{"compound": "I-42d AgGaS2(101) on Pm-3m SrTiO3(110)", "method": "r²SCAN+rVV10", "work of separation per unit area [J m-2]": 0.614, "shortest nearest-neighbour distance across the interface [Å]": 1.86, "potential step due to the interface dipole [eV]": 0.821}
{"compound": "RbAgO(110) (I4/mmm)/SnO2(101) (P42/mnm)", "method": "r²SCAN+rVV10", "work of separation per unit area [J m-2]": 1.11, "shortest nearest-neighbour distance across the interface [Å]": 2.13, "potential step due to the interface dipole [eV]": -4.32}
{"compound": "Y4C5(010) (Pbam)/MgAg(110) (Pm-3m)", "method": "r²SCAN+rVV10", "work of separation per unit area [J m-2]": 1.66, "shortest nearest-neighbour distance across the interface [Å]": 2.14, "contact potential difference [eV]": -1.24}
{"compound": "P42/nmc HgI2(001) on Pnna BiNbO4(100)", "method": "r²SCAN+rVV10", "work of separation per unit area [J m-2]": 0.227, "shortest nearest-neighbour distance across the interface [Å]": 3.17, "potential step due to the interface dipole [eV]": -0.0988}
{"compound": "SnO(001) (P4/nmm)/Ba3V2O8(01-12) (R-3m)", "method": "r²SCAN+rVV10", "work of separation per unit area [J m-2]": 0.312, "shortest nearest-neighbour distance across the interface [Å]": 2.91, "potential step due to the interface dipole [eV]": 0.662}
{"compound": "Hf2N2S(01-11) (P-3m1)/ZrO2(100) (P42/nmc), lattice match 3", "method": "r²SCAN+rVV10", "work of separation per unit area [J m-2]": 1.75, "shortest nearest-neighbour distance across the interface [Å]": 2.08, "potential step due to the interface dipole [eV]": 1.56}
{"compound": "InSiTe3(0001) (P-31m)/CdS(10-10) (P63mc)", "method": "r²SCAN+rVV10", "work of separation per unit area [J m-2]": 0.349, "shortest nearest-neighbour distance across the interface [Å]": 3.15, "potential step due to the interface dipole [eV]": -0.852}
{"compound": "InP(110) (F-43m)/HfS3(001) (P21/m)", "method": "r²SCAN+rVV10", "work of separation per unit area [J m-2]": 0.238, "shortest nearest-neighbour distance across the interface [Å]": 3.26, "potential step due to the interface dipole [eV]": 0.180}
{"compound": "Im-3m Li(110) on P4/mmm BaNb4O6(001)", "method": "r²SCAN+rVV10", "work of separation per unit area [J m-2]": 1.83, "shortest nearest-neighbour distance across the interface [Å]": 1.86, "contact potential difference [eV]": 0.0886}
{"compound": "GaSb(110) (F-43m)/InP(110) (F-43m)", "method": "r²SCAN+rVV10", "work of separation per unit area [J m-2]": 1.55, "shortest nearest-neighbour distance across the interface [Å]": 2.35, "potential step due to the interface dipole [eV]": -0.0738}
{"compound": "Mg(0001) (P63/mmc)/TaAs2(20-1) (C2/m), lattice match 2", "method": "r²SCAN+rVV10", "work of separation per unit area [J m-2]": 1.98, "shortest nearest-neighbour distance across the interface [Å]": 2.58, "contact potential difference [eV]": -1.29}
{"compound": "Sr2Nb5O9(001) (P4/mmm)/Ti2InN(10-10) (P63/mmc)", "method": "r²SCAN+rVV10", "work of separation per unit area [J m-2]": 0.973, "shortest nearest-neighbour distance across the interface [Å]": 2.05, "contact potential difference [eV]": -0.989}
{"compound": "Mg(10-10) (P63/mmc)/FeSi2(110) (Cmce)", "method": "r²SCAN+rVV10", "remark": "this method failed a lab check: work of separation", "work of separation per unit area [J m-2]": 2.03}
{"compound": "P4/mmm Ca3BN3(110) on Fm-3m Rb2Se(111)", "method": "r²SCAN+rVV10", "work of separation per unit area [J m-2]": 0.361, "shortest nearest-neighbour distance across the interface [Å]": 2.90, "potential step due to the interface dipole [eV]": 1.65}
{"compound": "C2/c CaGa4O7(100) on R-3m Cs2O(0001)", "method": "r²SCAN+rVV10", "work of separation per unit area [J m-2]": 0.737, "shortest nearest-neighbour distance across the interface [Å]": 2.11, "potential step due to the interface dipole [eV]": 1.76}
{"compound": "TaC(100) (Fm-3m)/ZrRu(100) (Pm-3m), lattice match 4", "method": "r²SCAN+rVV10", "work of separation per unit area [J m-2]": 3.58, "shortest nearest-neighbour distance across the interface [Å]": 2.09, "contact potential difference [eV]": -0.289}